First-principles data

ωB97M-V/SMD//B3LYP-D4 run on the first transition state in the aqueous cleavage of the Mo-O bond of MoO2(OH)-OMoO2OH (a cluster model of MoO3) by HF, 3 further explicit waters, etchant at 1 mol/L, a path on which the metal first binds the new group; at this point: Mo-F forms and H transfer finished: Mo-F Wiberg bond order (forming bond) = 0.06